In-Zn-O in the amorphous phase (In:Zn at. ratio 1:1), O atom (bonded to 4 In; 3.90 Å from the defect) at an O vacancy holding two H (charge +2; as one H on metal and a hydroxyl; the missing O was bonded to 3 In and 1 Zn; nearest metals Zn at 1.8 Å, In at 2.2 Å, In at 2.3 Å, In at 2.8 Å and In at 3.0 Å)
functional: r²SCAN
remark: not checked against measurements; a learned potential made the glass; without the cell's charged background, about 0.2 eV higher per unit of positive charge; with the core hole its sign may differ
initial-state O 1s core-level shift (CLS) from the mean O binding energy in the defect-free film: -0.02 eV
O 1s binding energy shift in the initial-state approximation, relative to the same atom without the defect: 0.09 eV

In-Ga-O in the amorphous phase (In:Ga at. ratio 1:2), O atom (bonded to 2 In and 1 Ga; 3.26 Å from the defect) at an O vacancy holding one H (charge +1; as H on metal; the missing O was bonded to 1 In and 2 Ga; nearest metals Ga at 1.9 Å, In at 2.3 Å, Ga at 2.5 Å, Ga at 2.8 Å and Ga at 3.5 Å)
functional: r²SCAN
remark: not checked against measurements; a learned potential made the glass; without the cell's charged background, about 0.2 eV higher per unit of positive charge; with the core hole its sign may differ
initial-state O 1s core-level shift (CLS) from the mean O binding energy in the defect-free film: -0.37 eV
O 1s binding energy shift in the initial-state approximation, relative to the same atom without the defect: 0.11 eV

amorphous In-Ga-Zn oxide (In:Ga:Zn = 2:1:1), O atom (bonded to 2 In and 1 Ga; to 3 In and 1 Ga without the defect; 3.10 Å from the defect) at interstitial H (charge -1; as H on metal; nearest metals In at 1.8 Å, In at 2.1 Å, In at 2.8 Å, Ga at 3.1 Å and In at 3.2 Å)
functional: r²SCAN
remark: not checked against measurements; a learned potential made the glass; usually not the lowest form at this charge; without the cell's charged background, about 0.2 eV higher per unit of positive charge; with the core hole its sign may differ
initial-state O 1s core-level shift (CLS) from the mean O binding energy in the defect-free film: -0.31 eV
O 1s binding energy shift in the initial-state approximation, relative to the same atom without the defect: -0.26 eV

amorphous In-Ga oxide (In:Ga = 1:1), O atom (bonded to 3 Ga; 3.98 Å from the defect) at interstitial H (charge -1; as H on metal; nearest metals Ga at 1.5 Å, Ga at 1.7 Å, Ga at 2.9 Å, In at 3.0 Å and In at 3.3 Å)
functional: r²SCAN
remark: not checked against measurements; a learned potential made the glass; usually not the lowest form at this charge; without the cell's charged background, about 0.2 eV higher per unit of positive charge; with the core hole its sign may differ
initial-state O 1s core-level shift (CLS) from the mean O binding energy in the defect-free film: 0.29 eV
O 1s binding energy shift in the initial-state approximation, relative to the same atom without the defect: -0.15 eV

amorphous In-Ga-Zn-O (In:Ga:Zn = 2:3:1), O atom (bonded to 2 In and 1 Ga; 2.67 Å from the defect) at interstitial H (charge -1; as a hydroxyl; nearest metals Ga at 2.5 Å, In at 2.6 Å, In at 2.7 Å, In at 3.0 Å and In at 3.2 Å)
functional: r²SCAN
remark: not checked against measurements; a learned potential made the glass; it may ionize in a larger cell; metals trap two of the electrons, and in HSE06 such forms are almost never as stable as charge +1; without the cell's charged background, about 0.2 eV higher per unit of positive charge; with the core hole its sign may differ
initial-state O 1s core-level shift (CLS) from the mean O binding energy in the defect-free film: -0.82 eV
O 1s binding energy shift in the initial-state approximation, relative to the same atom without the defect: -0.09 eV

Ga-Zn-O in the amorphous phase (Ga:Zn at. ratio 2:1), O atom (bonded to 3 Ga; 2.65 Å from the defect) at an O vacancy holding one H (charge +1; as H on metal; the missing O was bonded to 2 Ga and 1 Zn; nearest metals Zn at 1.9 Å, Ga at 2.0 Å, Ga at 2.5 Å, Ga at 3.1 Å and Ga at 3.2 Å)
functional: r²SCAN
remark: not checked against measurements; a learned potential made the glass; without the cell's charged background, about 0.2 eV higher per unit of positive charge; with the core hole its sign may differ
initial-state O 1s core-level shift (CLS) from the mean O binding energy in the defect-free film: 0.85 eV
O 1s binding energy shift in the initial-state approximation, relative to the same atom without the defect: 0.39 eV

amorphous In-Ga-Zn-O (In:Ga:Zn = 1:4:1), O atom (neighbours Ga at 1.84 Å (which has 4 O), Zn at 1.99 Å (4 O), In at 2.11 Å (6 O); 2.58 Å from the defect) at an O vacancy (charge 0; the missing O was bonded to 2 Ga and 1 Zn; nearest metals Ga at 1.5 Å, Ga at 1.6 Å, Zn at 2.2 Å, Zn at 3.6 Å and Zn at 3.6 Å)
functional: r²SCAN
remark: not checked against measurements; a learned potential made the glass; with the core hole its sign may differ
initial-state O 1s core-level shift (CLS) from the mean O binding energy in the defect-free film: -0.15 eV
O 1s binding energy shift in the initial-state approximation, relative to the same atom without the defect: 0.62 eV

In-Ga-O in the amorphous phase (In:Ga at. ratio 2:1), O atom (bonded to 2 In and 2 Ga; 3.46 Å from the defect) at an O vacancy (charge +2; the missing O was bonded to 4 In; nearest metals In at 2.3 Å, In at 2.3 Å, In at 2.5 Å, In at 2.7 Å and Ga at 3.8 Å)
functional: r²SCAN
remark: not checked against measurements; a learned potential made the glass; without the cell's charged background, about 0.2 eV higher per unit of positive charge; with the core hole its sign may differ
initial-state O 1s core-level shift (CLS) from the mean O binding energy in the defect-free film: 0.61 eV
O 1s binding energy shift in the initial-state approximation, relative to the same atom without the defect: 0.08 eV

amorphous-phase Ga2O3, O atom (bonded to 3 Ga; to 4 Ga without the defect; 2.42 Å from the defect) at an O vacancy (charge +2; the missing O was bonded to 3 Ga; nearest metals Ga at 1.9 Å, Ga at 1.9 Å, Ga at 2.0 Å, Ga at 3.1 Å and Ga at 3.2 Å)
functional: r²SCAN
remark: not checked against measurements; a learned potential made the glass; without the cell's charged background, about 0.2 eV higher per unit of positive charge; with the core hole its sign may differ
initial-state O 1s core-level shift (CLS) from the mean O binding energy in the defect-free film: 0.33 eV
O 1s binding energy shift in the initial-state approximation, relative to the same atom without the defect: 0.14 eV

amorphous In-Ga-Zn-O (In:Ga:Zn = 2:1:3), O atom (bonded to 4 Zn; 2.80 Å from the defect) at an O vacancy (charge 0; the missing O was bonded to 1 In and 2 Zn; nearest metals Zn at 1.2 Å, In at 1.8 Å, Zn at 2.5 Å, Zn at 3.3 Å and Zn at 3.3 Å)
functional: r²SCAN
remark: not checked against measurements; a learned potential made the glass; with the core hole its sign may differ
initial-state O 1s core-level shift (CLS) from the mean O binding energy in the defect-free film: 0.33 eV
O 1s binding energy shift in the initial-state approximation, relative to the same atom without the defect: 0.38 eV

amorphous In-Ga-Zn-O (In:Ga:Zn = 4:1:1), O atom (bonded to 3 In; 2.88 Å from the defect) at an O vacancy with one H 2.5 Å away (charge -1; as H on metal; the missing O was bonded to 4 In; the metals nearest to the vacant site are In at 1.9 Å, In at 2.0 Å, In at 2.0 Å, In at 2.4 Å and In at 3.7 Å)
functional: r²SCAN
remark: not checked against measurements; a learned potential made the glass; the structure isn't a minimum in HSE06; it may ionize in a larger cell; metals trap two of the electrons, and in HSE06 such forms are almost never as stable as charge +1; includes a lasting rearrangement of the glass; without the cell's charged background, about 0.2 eV higher per unit of positive charge; with the core hole its sign may differ
initial-state O 1s core-level shift (CLS) from the mean O binding energy in the defect-free film: -0.20 eV
O 1s binding energy shift in the initial-state approximation, relative to the same atom without the defect: 0.01 eV

In-Zn-O in the amorphous phase (In:Zn at. ratio 1:2), O atom (bonded to 1 In and 2 Zn; 3.77 Å from the defect) at interstitial H (charge +1; as a hydroxyl; nearest metals Zn at 2.4 Å, Zn at 2.5 Å, In at 2.7 Å, In at 2.7 Å and Zn at 3.0 Å)
functional: r²SCAN
remark: not checked against measurements; a learned potential made the glass; without the cell's charged background, about 0.2 eV higher per unit of positive charge; with the core hole its sign may differ
initial-state O 1s core-level shift (CLS) from the mean O binding energy in the defect-free film: -0.58 eV
O 1s binding energy shift in the initial-state approximation, relative to the same atom without the defect: 0.00 eV

In-Zn-O in the amorphous phase (In:Zn at. ratio 1:5), O atom (neighbours Zn at 1.90 Å (which has 4 O), Zn at 1.96 Å (4 O), Zn at 1.98 Å (3 O), Zn at 2.01 Å (4 O); H at 2.27 Å; 2.27 Å from the defect) at interstitial H (charge -1; as H on metal; nearest metals Zn at 1.6 Å, Zn at 1.7 Å, Zn at 2.4 Å, Zn at 2.5 Å and In at 3.1 Å)
functional: r²SCAN
remark: not checked against measurements; a learned potential made the glass; usually not the lowest form at this charge; without the cell's charged background, about 0.2 eV higher per unit of positive charge; with the core hole its sign may differ
initial-state O 1s core-level shift (CLS) from the mean O binding energy in the defect-free film: 0.12 eV
O 1s binding energy shift in the initial-state approximation, relative to the same atom without the defect: -0.55 eV

amorphous In-Ga-Zn oxide (In:Ga:Zn = 10:1:1), O atom (bonded to 4 In; 3.97 Å from the defect) at interstitial H (charge +1; as a hydroxyl; nearest metals In at 2.8 Å, In at 2.9 Å, In at 2.9 Å, In at 3.0 Å and In at 3.0 Å)
functional: r²SCAN
remark: not checked against measurements; a learned potential made the glass; includes a lasting rearrangement of the glass; without the cell's charged background, about 0.2 eV higher per unit of positive charge; with the core hole its sign may differ
initial-state O 1s core-level shift (CLS) from the mean O binding energy in the defect-free film: 0.27 eV
O 1s binding energy shift in the initial-state approximation, relative to the same atom without the defect: 0.03 eV

In-Zn-O in the amorphous phase (In:Zn at. ratio 5:1), O atom (bonded to 3 In; to 4 In without the defect; 2.95 Å from the defect) at an O vacancy holding one H (charge +1; as H on metal; the missing O was bonded to 1 In and 2 Zn; nearest metals Zn at 1.8 Å, Zn at 1.9 Å, In at 2.0 Å, In at 3.2 Å and In at 3.7 Å)
functional: r²SCAN
remark: not checked against measurements; a learned potential made the glass; without the cell's charged background, about 0.2 eV higher per unit of positive charge; with the core hole its sign may differ
initial-state O 1s core-level shift (CLS) from the mean O binding energy in the defect-free film: 0.19 eV
O 1s binding energy shift in the initial-state approximation, relative to the same atom without the defect: -0.10 eV

amorphous In-Ga-Zn-O (In:Ga:Zn = 3:2:1), O atom (bonded to 3 In and 1 Ga; 2.60 Å from the defect) at interstitial H (charge -1; as H on metal; nearest metals In at 1.8 Å, In at 1.9 Å, In at 2.7 Å, In at 3.0 Å and Zn at 3.2 Å)
functional: r²SCAN
remark: not checked against measurements; a learned potential made the glass; usually not the lowest form at this charge; without the cell's charged background, about 0.2 eV higher per unit of positive charge; with the core hole its sign may differ
initial-state O 1s core-level shift (CLS) from the mean O binding energy in the defect-free film: 0.15 eV
O 1s binding energy shift in the initial-state approximation, relative to the same atom without the defect: -0.21 eV

amorphous Ga-Zn oxide (Ga:Zn = 5:1), O atom (bonded to 2 Ga and 1 Zn; 3.53 Å from the defect) at an O vacancy holding one H (charge -1; as H on metal; the missing O was bonded to 2 Ga and 1 Zn; nearest metals Ga at 1.6 Å, Ga at 1.6 Å, Zn at 2.3 Å, Ga at 2.9 Å and Ga at 3.1 Å)
functional: r²SCAN
remark: not checked against measurements; a learned potential made the glass; metals trap two of the electrons; without the cell's charged background, about 0.2 eV higher per unit of positive charge; with the core hole its sign may differ
initial-state O 1s core-level shift (CLS) from the mean O binding energy in the defect-free film: -0.66 eV
O 1s binding energy shift in the initial-state approximation, relative to the same atom without the defect: -0.37 eV

amorphous In-Ga-Zn oxide (In:Ga:Zn = 5:1:3), O atom (bonded to 1 In, 1 Ga and 1 Zn; 2.66 Å from the defect) at an O vacancy (charge 0; the missing O was bonded to 2 In, 1 Ga and 1 Zn; nearest metals In at 1.7 Å, In at 1.9 Å, Zn at 2.6 Å, Ga at 3.2 Å and Ga at 3.3 Å)
functional: r²SCAN
remark: not checked against measurements; a learned potential made the glass; with the core hole its sign may differ
initial-state O 1s core-level shift (CLS) from the mean O binding energy in the defect-free film: 0.57 eV
O 1s binding energy shift in the initial-state approximation, relative to the same atom without the defect: 0.24 eV

low-density a-InGaZnO4 (ρ = 5.24 g/cm³), O atom (bonded to 3 Ga; 3.45 Å from the defect) at an O vacancy holding one H (charge -1; as H on metal; the missing O was bonded to 2 In and 1 Zn; nearest metals In at 1.5 Å, In at 1.8 Å, Zn at 2.1 Å, Ga at 3.3 Å and Zn at 3.5 Å)
functional: r²SCAN
remark: not checked against measurements; a learned potential made the glass; it may ionize in a larger cell; metals trap two of the electrons, and in HSE06 such forms are almost never as stable as charge +1; without the cell's charged background, about 0.2 eV higher per unit of positive charge; with the core hole its sign may differ
initial-state O 1s core-level shift (CLS) from the mean O binding energy in the defect-free film: 0.00 eV
O 1s binding energy shift in the initial-state approximation, relative to the same atom without the defect: -0.25 eV

amorphous Ga-Zn oxide (Ga:Zn = 1:5), O atom (bonded to 4 Zn; to 5 Zn without the defect; 3.00 Å from the defect) at an O vacancy holding two H (charge +2; as one H on metal and a hydroxyl; the missing O was bonded to 1 Ga and 3 Zn; nearest metals Ga at 1.7 Å, Zn at 2.1 Å, Zn at 2.1 Å, Zn at 2.3 Å and Zn at 3.4 Å)
functional: r²SCAN
remark: not checked against measurements; a learned potential made the glass; without the cell's charged background, about 0.2 eV higher per unit of positive charge; with the core hole its sign may differ
initial-state O 1s core-level shift (CLS) from the mean O binding energy in the defect-free film: 0.18 eV
O 1s binding energy shift in the initial-state approximation, relative to the same atom without the defect: 0.00 eV

In-Ga-O in the amorphous phase (In:Ga at. ratio 3:1), O atom (of a hydroxyl; neighbours In at 2.08 Å (which has 5 O), In at 2.24 Å (6 O); H at 0.990 Å; 0.99 Å from the defect) at interstitial H (charge -1; as a hydroxyl; nearest metals In at 2.6 Å, In at 2.6 Å, In at 3.0 Å, In at 3.0 Å and Ga at 3.2 Å)
functional: r²SCAN
remark: not checked against measurements; a learned potential made the glass; it may ionize in a larger cell; metals trap two of the electrons, and in HSE06 such forms are almost never as stable as charge +1; includes a lasting rearrangement of the glass; without the cell's charged background, about 0.2 eV higher per unit of positive charge; with the core hole its sign may differ
initial-state O 1s core-level shift (CLS) from the mean O binding energy in the defect-free film: 0.17 eV
O 1s binding energy shift in the initial-state approximation, relative to the same atom without the defect: 0.72 eV